DFT results

At the rev-vdW-DF2 level, ordered H$_{2}$Cd$_{0.5}$Zn$_{0.5}$O$_{2}$ [P2/m, no. 10] shows an electron effective mass m* of 0.32 m_e.
At the DFT-LDA level, ordered Mg$_{0.5}$Cd$_{0.5}$SnO$_{3}$ [R3, no. 146] shows an electron effective mass m* of 0.24 m_e.
At the r²SCAN+D3(BJ)-ATM level, ScCu$_{3}$In$_{2}$O$_{6}$ [C2/m, no. 12] shows an electron effective mass m* of 0.62 m_e.
According to r²SCAN+rVV10, a 2D sheet of 2H-molybdenum ditelluride (4 monolayers) has an electron effective mass m* of 0.53 m_e.
According to r2SCAN meta-GGA, MgCdHgTe$_{3}$ [C222, no. 21] has an electron effective mass m* of 0.10 m_e.
According to DFT (PBEsol), Ge2SeTe [P21/m] has an electron effective mass m* of 0.23 m_e.
At the GLLB-SC level, Tl$_{3}$AsSeS$_{2}$ [Cm, no. 8] shows an electron effective mass m* of 0.74 m_e.
At the PW91 level, Zn$_{3}$TeO$_{2}$ [Cmc2$_{1}$, no. 36] shows an electron effective mass m* of 0.10 m_e.
According to DFT (PBEsol), ordered In$_{0.5}$Ga$_{0.5}$Se$_{0.5}$Te$_{0.5}$ [R3m, no. 160] has an electron effective mass m* of 0.08 m_e.
At the DFT (PBEsol) level, Sc3InAlN5 [I4mm] (remark: doubtful: the gap is so narrow that the bands may be inverted) shows an electron effective mass m* of 0.24 m_e.
According to DFT (PBE), ScTaPd$_{2}$Sn$_{2}$ [R3m, no. 160] has an electron effective mass m* of 0.77 m_e.
According to DFT-LDA, GaBAs$_{2}$ [P-4m2, no. 115] (remark: doubtful: the gap is so narrow that the bands may be inverted) has an electron effective mass m* of 0.24 m_e.